First-principles data

When a (110)-oriented intermetallic Au₈Ag surface (space group No. 139) (18.3 Å film) is calculated with r²SCAN+SOC (remark: doubtful: it includes the strain energy of another functional's geometry), the surface energy per unit area is 1.05 J/m².
We ran HSE on a neutral Hᵢ center in Mo₂Si₃C₅ (space group No. 8) (30-atom cell, from the pure elements) (remark: doubtful: it includes the strain energy of another functional's geometry) and found that its ΔEf is 0.69 eV.
We ran HSE on a neutral Liᵢ center in ordered Ge₀.₁₈₇₅Si₀.₈₁₂₅ (space group No. 25) (32-atom cell, Ge-rich) (remark: doubtful: it includes the strain energy of another functional's geometry) and found that its ΔEf is 0.51 eV.
When a (001)-oriented intermetallic Mg₈Bi surface (space group No. 139) (8.9 Å film) is calculated with HSEsol+SOC (remark: doubtful: it includes the strain energy of another functional's geometry), the surface energy per unit area is 0.70 J/m².
We ran HSE on an In_Ge center in ordered Sn₀.₁₂₅Ge₀.₁₂₅Si₀.₇₅ (space group No. 38) (1 in 4) and found that its theoretical largest Eg near the Fermi energy is 0.299 eV and its theoretical occupied-unoccupied gap is 0.000 eV.
We ran r²SCAN+SOC on the scandium indium tin carbide Sc₄InSnC₂ (space group No. 187) (remark: doubtful: it includes the strain energy of another functional's geometry) and found that its enthalpy of formation is -0.78 eV atom⁻¹.
When SrCaIrGaO₆ (space group No. 8) is calculated with r²SCAN, the enthalpy of formation is -2.15 eV atom⁻¹.
We ran GW (G0W0@HSE06) on the barium palladium oxide BaPdO₃ (space group No. 186) and found that its theoretical Eg is 3.91 eV.
When a (101)-oriented intermetallic Ta₄W₅ surface (space group No. 139) (12.1 Å film) is calculated with r²SCAN, the average nearest-neighbor distance is 2.672 Å, the slab thickness d between the centres of the outermost atoms is 10.89 Å and the shortest interatomic distance d_min is 2.574 Å.
We ran GGA-PBEsol on intermetallic Pt₄Pd₄Zn (space group No. 139) and found that its average DOS within approximately ±0.2 eV of the Fermi level is 1.164 states/eV per atom, its VRH shear modulus G is 71.06 GPa, its aggregate Young's modulus Y (VRH) is 193.4 GPa, its elastic modulus C11 is 366.8 GPa, its elastic modulus C12 is 142.2 GPa and its elastic modulus C13 is 195.3 GPa.
We ran AM05 on zinc-blende BaS and found that its VRH shear modulus G is 4.25 GPa, its aggregate Young's modulus Y (VRH) is 12.19 GPa, its elastic modulus C11 is 32.71 GPa, its elastic modulus C12 is 29.17 GPa, its elastic modulus C44 is 7.54 GPa and its ν_VRH is 0.433.
We ran optB88-vdW on a two-dimensional crystal of ordered W₀.₄Mo₀.₆S₀.₄Se₁.₆ (space group No. 8) (1 layer) and found that its conduction band minimum below the vacuum level is 4.22 eV.
When a (010)-oriented intermetallic CuInGa₃ surface (space group No. 11) (7.8 Å film) is calculated with LDA, the average DOS within approximately ±0.2 eV of the Fermi level is 0.380 states/eV per atom.
We ran OFR2 on a neutral V_O center (3-fold site) in Al₃PO₇ (space group No. 160) (33-atom cell, from the pure elements) and found that its ΔEf is 6.92 eV.
When a (001)-oriented intermetallic AgAl₆ surface (space group No. 139) (13.7 Å film) is calculated with HSE, the average DOS within approximately ±0.2 eV of the Fermi level is 0.433 states/eV per atom.
We ran HSE06+D3(BJ) on a neutral Caᵢ center in CaBiBS₄ (space group No. 2) (28-atom cell, from the pure elements) (remark: doubtful: it includes the strain energy of another functional's geometry) and found that its ΔEf is -2.17 eV.